First-principles data

- ScGe2SbTe5 (No. 156): r2SCAN (remark: doubtful: it includes the strain energy of another functional's geometry) formation energy -0.43 eV per atom